[PBE0-D3(BJ)/SMD//B3LYP-D4] HF attack on the Si-O bond of the Si(OH)3-OAl(OH)3⁻ cluster, a model of Al silicate, in water, 3 additional explicit water molecules, 1 M etchant, associative pathway, not the lowest path found (remark: this method missed its lab check; the metal has fewer neighbors than in many solids, so may react far more easily than its film; the metal may hold too few waters; forms with a further bridge, which can be much lower, were left out): Gibbs energy barrier at 25 °C (largest rise from the reactants or any minimum reached first) = 69.3 kJ/mol
[ωB97M-V/SMD//B3LYP-D4] hydrolysis of the Ge–O bond in the GeO2 cluster model Ge(OGeH3)2(OH)-OGeH3 by H2O in aqueous solution, 3 additional explicit water molecules, pure water, associative mechanism (remark: this method missed its lab check): Gibbs energy barrier at 25 °C (largest rise from the reactants or any minimum reached first) = 67.6 kJ/mol, log10 of the Eyring rate per bond in s⁻¹ (25 °C, in pure water) = 1.0
[PBE0-D3(BJ)/SMD//B3LYP-D4] rupture of the Ti–O linkage of Ti(OH)3–OSi(OH)3 (a molecular model of titanium silicate) on reaction with HF in water, 3 added explicit waters, c(etchant) = 1 mol/L, via initial addition of the new group to the metal (remark: this method missed its lab check; the metal has fewer neighbors than in many solids, so may react far more easily than its film; the metal may hold too few waters; ωB97M-V's barriers on metals are below measured ones; forms with a further bridge, which can be much lower, were left out): Gibbs energy barrier at 25 °C (largest rise from the reactants or any minimum reached first) = 39.8 kJ/mol, log10 of the Eyring rate per bond in s⁻¹ (25 °C, 1 mol/L of etchant) = 5.8
[r²SCAN-D4/SMD//B3LYP-D4] breaking of the Ta-O bond in a cluster model of Ta2O5, TaO(OH)2-OTaO(OH)2, on reaction with OH⁻ in the aqueous phase, with 1 more explicit water and 1 M etchant, by hydrolysis (remark: this method missed its lab check; the metal has fewer neighbors than in many solids, so may react far more easily than its film; the metal may hold too few waters; with so few waters the barrier may be far off; ωB97M-V's barriers on metals are below measured ones; forms with a further bridge, which can be much lower, were left out): Gibbs energy barrier at 25 °C (largest rise from the reactants or any minimum reached first) = 43.1 kJ/mol, log10 of the Eyring rate per bond in s⁻¹ (25 °C, 1 mol/L of etchant) = 5.2
[ωB97M-V/SMD//B3LYP-D4] the aqueous cleavage of the Si-H bond of SiH(GeH3)(OH)-H (a cluster model of SiGe) by water, 3 further explicit waters, in pure water, an alternative to the lowest path found, direct path with no adduct (remark: this method missed its lab check): Gibbs energy barrier at 25 °C (largest rise from the reactants or any minimum reached first) = 109.9 kJ/mol
[ωB97M-V/SMD//B3LYP-D4] reaction of the F⁻ anion with the silicon nitride model compound Si(OH)3-NHSiH3 to break the Si–N bond under aqueous conditions, associative pathway, 2 additional explicit waters, etchant concentration 1 mol/L (remark: this method missed its lab check; ωB97M-V's Si-N barriers are far below those from measured etch rates): Gibbs energy barrier at 25 °C (largest rise from the reactants or any minimum reached first) = 50.6 kJ/mol, log10 of the Eyring rate per bond in s⁻¹ (25 °C, 1 mol/L of etchant) = 3.9, log10 of the second-order Eyring rate constant per bond in L mol⁻¹ s⁻¹ (25 °C, dilute limit) = 4.0
[ωB97M-V/SMD//B3LYP-D4] Si–Si bond cleavage by water in the Si cluster model Si(SiH3)(OH)2-SiH3 in the aqueous phase, direct mechanism in pure water, no adduct, 2 extra explicit H2O (remark: this method missed its lab check; a lower path may exist): Gibbs energy barrier at 25 °C (largest rise from the reactants or any minimum reached first) = 96.1 kJ/mol, log10 of the Eyring rate per bond in s⁻¹ (25 °C, in pure water) = -4.0
[ωB97M-V/C-PCM//B3LYP-D4] the aqueous cleavage of the Si-Si bond of SiH2(SiH3)-SiH3 (a cluster model of silicon) by HF, 4 further explicit waters, etchant at 1 mol/L, an alternative to the lowest path found, associative path (remark: this method missed its lab check): Gibbs energy barrier at 25 °C (largest rise from the reactants or any minimum reached first) = 116.1 kJ/mol
[LC-ωPBE-D3(BJ)/SMD//B3LYP-D4] Si–N bond-breaking reaction of Si(NHSiH3)2(OH)-NHSiH3 (a cluster representing silicon nitride) with F⁻ and NH4⁺ in water, 3 extra explicit H2O, [preassociated etchant] = 1 M, associative mechanism (remark: this method missed its lab check; ωB97M-V's Si-N barriers are far below those from measured etch rates): Gibbs energy barrier at 25 °C (largest rise from the reactants or any minimum reached first) = 50.1 kJ/mol, log10 of the Eyring rate per bond in s⁻¹ (25 °C, 1 mol/L of preassociated etchant) = 4.0
[ωB97M-V/C-PCM//B3LYP-D4] rupture of the Si–O bond of SiF3-OSiH3 (a molecular model of SiO2) by H2PO4⁻-assisted water attack in aqueous medium, associative pathway, 3 additional explicit waters, etchant concentration 1 mol/L (remark: this method missed its lab check; another of the molecules may react from a side branch more easily): Gibbs energy barrier at 25 °C (largest rise from the reactants or any minimum reached first) = 48.7 kJ/mol, log10 of the Eyring rate per bond in s⁻¹ (25 °C, 1 mol/L of etchant) = 4.3
[PBE0-D3(BJ)/SMD//B3LYP-D4] aqueous YF2(H2O)-OY(OH)2(H2O) + H2O2 reaction (Y–O cleaved, etchant O–O bond preserved, Y2O3 cluster model), 3 further explicit waters, etchant at 1 mol/L, a second alternative to the lowest path found, a path on which the metal first binds the new group (remark: this method missed its lab check; the metal has fewer neighbors than in many solids, so may react far more easily than its film; the metal may hold too few waters; ωB97M-V's barriers on metals are below measured ones; forms with a further bridge, which can be much lower, were left out): Gibbs energy barrier at 25 °C (largest rise from the reactants or any minimum reached first) = 37.3 kJ/mol
[ωB97M-V/C-PCM//B3LYP-D4] OH⁻-induced splitting of the Si–N bond of the water-solvated silicon nitride cluster SiF3-NHSiH3, associative pathway, 4 additional explicit waters, etchant concentration 1 mol/L (remark: this method missed its lab check; ωB97M-V's Si-N barriers are far below those from measured etch rates): Gibbs energy barrier at 25 °C (largest rise from the reactants or any minimum reached first) = 58.3 kJ/mol, log10 of the Eyring rate per bond in s⁻¹ (25 °C, 1 mol/L of etchant) = 2.6
[LC-ωPBE-D3(BJ)/SMD//B3LYP-D4] oxidative attack of H2O2 on the Al–Sb bond of the Al(OH)2(H2O)–SbH2 cluster model of AlSb in water, 3 more waters included explicitly, 1 mol dm⁻³ etchant, oxidation proceeds stepwise (remark: this method missed its lab check; the metal has fewer neighbors than in many solids, so may react far more easily than its film; the metal may hold too few waters; ωB97M-V's barriers on metals are below measured ones): Gibbs energy barrier at 25 °C (largest rise from the reactants or any minimum reached first) = 56.1 kJ/mol, log10 of the Eyring rate per bond in s⁻¹ (25 °C, 1 mol/L of etchant) = 3.0
[ωB97M-V/SMD//B3LYP-D4] aqueous cleavage of the Si-N bond of the silicon-rich nitride cluster model Si(SiH3)3-NHSiH3 by HF2⁻, associative pathway, 3 additional explicit waters, etchant concentration 1 mol/L (remark: this method missed its lab check; ωB97M-V's Si-N barriers are far below those from measured etch rates): Gibbs energy barrier at 25 °C (largest rise from the reactants or any minimum reached first) = 44.7 kJ/mol, log10 of the Eyring rate per bond in s⁻¹ (25 °C, 1 mol/L of etchant) = 5.0, log10 of the second-order Eyring rate constant per bond in L mol⁻¹ s⁻¹ (25 °C, dilute limit) = 5.0
[ωB97M-V/SMD//B3LYP-D4] HF/H3PO4 attack on the Si–O bond of Si(NH2)2(OH)–OSiH3 (SiON cluster model) in water, 3 extra explicit H2O, [preassociated etchant] = 1 M, associative mechanism (remark: this method missed its lab check; probably overstates the barrier, as another protonated group would leave first): Gibbs energy barrier at 25 °C (largest rise from the reactants or any minimum reached first, even off the path) = 62.1 kJ/mol, log10 of the Eyring rate per bond in s⁻¹ (25 °C, 1 mol/L of preassociated etchant) = 1.9
[r²SCAN-D4/SMD//B3LYP-D4] aqueous cleavage of the Si-O bond of Si(OH)3-OB(OH)3⁻ (a cluster model of borosilicate glass) by two HF, 3 extra explicit H2O, [preassociated etchant] = 1 M, associative mechanism (remark: this method missed its lab check): Gibbs energy barrier at 25 °C (largest rise from the reactants or any minimum reached first) = 67.1 kJ/mol, log10 of the Eyring rate per bond in s⁻¹ (25 °C, 1 mol/L of preassociated etchant) = 1.0